With r2SCAN+rVV10, we obtain for Np3Rb3Se8Zr (R-3m) a net magnetization of 0.28 T.